| Formula | Method | Result |
|---|---|---|
| phosphorus incorporated in the film on the Si site surrounded by 4 Ti and 5 Si atoms (site 8) in wide sample 4 of silicon contacted with amorphous Ti0.50Si0.50 | r2SCAN (VASP, relaxed, force limit: 0.015) | bulk-to-site segregation energy -0.49 eV; electron Schottky barrier shift ΔφBn 0.045 eV; ΔV on dopant incorporation 8.66 Å3 |
| O2 on (110)-oriented tungsten with an oxygen adlayer of 1/4 monolayer | HSE06 (our DFT code) | barrier to O2 dissociation 0.02 eV; dissociative adsorption energy of O2 -8.04 eV; WF before O2 adsorption 4.87 eV |
| SiH2 insertion into H3Si-OSiH3 | CCSD(T) (PySCF, basis: cc-pV(T+d)Z) | insertion barrier height -17.79 kJ/mol |
| substitutional Se on Si site 2 of plane 2, with 4 Si nearest neighbors, in sample 4 of an amorphous Ni0.50Si0.50 contact to Si | r2SCAN (VASP, unrelaxed) | bulk-to-site segregation energy -1.31 eV; electron Schottky barrier shift ΔφBn -0.846 eV |
| Al for Si in the film (site 1, with 2 Ti and 2 Si as neighbours) at a contact of amorphous Ti0.50Si0.50 on Si, wide sample 9 | HSE06 with spin–orbit coupling | bulk-to-site segregation energy -1.57 eV; electron Schottky barrier shift ΔφBn 0.053 eV |
| SiH(CH3) insertion into H3C-GeH3 | CCSD(T) (Psi4, basis: cc-pV(T+d)Z) | ΔEr -244.55 kJ/mol |
| oxygen on a monolayer of Fe on Cu(111) | BEEF-vdW (VASP) | adsorption energy E_ads of O at 1/4 monolayer -3.15 eV; surface-normal vibrational wavenumber of O at 1/4 ML 462 1/cm |
| In for Si in plane 1 (site 1, with 3 Ti, 2 Ge and 1 Si as neighbours) at a contact of amorphous Ti0.62(Si,Ge)0.38 on Si0.5Ge0.5, sample 3 | HSE06 with spin–orbit coupling | bulk-to-site segregation energy -1.25 eV; electron Schottky barrier shift ΔφBn -0.08 eV |
| Sn for Si in plane 3 (site 1, with 4 Si as neighbours) at a contact of amorphous Ti0.50Si0.50 on Si, sample 11 | DFT-r2SCAN | ΔV on dopant incorporation 7.40 Å3; energy remaining after the dopant is removed -6e-05 eV; abs(ΔV) remaining after removal of the dopant 0.084 Å3 |
| chemisorbed O on 1 ML Pt/Os(0001) strained by +4.5% | the mean of r2SCAN and BEEF-vdW | adsorption energy E_ads of O at 1/4 monolayer -0.84 eV; differential adsorption energy of oxygen on going from 1/4 to 1/2 monolayer -0.56 eV; differential O adsorption energy from 1/2 to 1 ML 0.48 eV; surface-normal vibrational wavenumber of O at 1/4 ML 413 1/cm; energy of interchanging the first and second layers of the O-covered surface 0.17 eV atom⁻¹ |
| substitutional B on Si site 1 of plane 4, with 4 Si nearest neighbors, in sample 5 of an amorphous Ti0.50Si0.50 contact to Si | HSE06 with spin–orbit coupling | bulk-to-site segregation energy -1.14 eV; electron Schottky barrier shift ΔφBn 0.670 eV |
| SiO leaving F3Si-OSiF | CCSD(T) at the basis limit | reaction barrier 1.841 eV; reaction energy 1.810 eV |
| substitutional In on Si site 4 of plane 4, with 4 Si nearest neighbors, in sample 2 of an amorphous Ti0.33Si0.67 contact to Si | DFT-r2SCAN | ΔV on dopant incorporation 3.78 Å3; energy remaining after the dopant is removed -9e-05 eV; abs(ΔV) remaining after removal of the dopant 0.37 Å3 |
| Σ9(114) boundary in molybdenum with one oxygen atom in each of interstices 1 and 3 | r2SCAN (VASP, on a learned potential's structure, cutoff ev: 450, mesh ang: 32, semicore: True) | grain boundary segregation energy per defect -2.47 eV; specific grain-boundary energy -1.62 J/m2 |
| insertion reaction SiCl2 + H3Ge–Cl → H3Ge–SiCl2–Cl | MP2 (PySCF, basis: jun-cc-pV(Q+d)Z) | insertion barrier height 31.49 kJ/mol |
| AlH insertion into H3C-SiH2CH3 | CCSD(T) at the basis limit | insertion barrier height 126.33 kJ/mol; ΔEr -105.95 kJ/mol |
| S dopant occupying Si site 1 in layer 1 of an amorphous Ti0.50(Si,Ge)0.50 contact to Si0.5Ge0.5 (2 Ge and 2 Si nearest neighbors, sample 11) | HSE06 with spin–orbit coupling | bulk-to-site segregation energy -1.58 eV; electron Schottky barrier shift ΔφBn -0.110 eV |
| Se_Ge at the a-Ti0.50(Si,Ge)0.50/Si0.5Ge0.5 contact (plane 5, site 3, 1 Ge + 3 Si neighbours, sample 4) | r2SCAN (VASP, relaxed, k points: 4) | bulk-to-site segregation energy -0.5 eV; electron Schottky barrier shift ΔφBn -0.490 eV; ΔV on dopant incorporation 6.75 Å3 |
| Ga for Ge in plane 3 (site 5, with 2 Ge and 2 Si as neighbours) at a contact of amorphous Ti0.50(Si,Ge)0.50 on Si0.5Ge0.5, wide sample 7 | HSE06 with spin–orbit coupling | bulk-to-site segregation energy -0.37 eV; electron Schottky barrier shift ΔφBn 0.224 eV |
| O/Zr(0001) at +0.7% strain | the mean of r2SCAN and BEEF-vdW | adsorption energy E_ads of O at 1/4 monolayer -6.07 eV; differential adsorption energy of oxygen on going from 1/4 to 1/2 monolayer -5.89 eV; differential O adsorption energy from 1/2 to 1 ML -5.26 eV; Φ(1/4 ML) − Φ(clean) -0.17 eV; surface-normal vibrational wavenumber of O at 1/4 ML 416 1/cm; energy of interchanging the first and second layers of the O-covered surface 0.00 eV atom⁻¹ |
| B-for-Si substitution in layer 1 of a-Hf0.50Si0.50/Si interface sample 3 (site 2, NN: 3 Hf + 3 Si) | DFT-r2SCAN | ΔV on dopant incorporation -12.0 Å3; energy remaining after the dopant is removed 0.00061 eV; abs(ΔV) remaining after removal of the dopant 0.12 Å3 |
| SiH2 insertion into H3C-SiH3 | CCSD(T) (Psi4, basis: cc-pV(T+d)Z) | insertion barrier height 55.66 kJ/mol |
| Ru (11-23) GB + 2 C (interstitial, sites 1 and 2) | DFT-r2SCAN | GB expansion eGB 0.558 Å; area-specific resistance 0.675 fΩ m² |
| S-doped Ru (11-21) GB (interstitial site 1) | r2SCAN (VASP, on a learned potential's structure, grain ang: 14, mesh ang: 32, relaxed ang: 10) | grain boundary segregation energy per defect -0.86 eV; specific grain-boundary energy 0.36 J/m2 |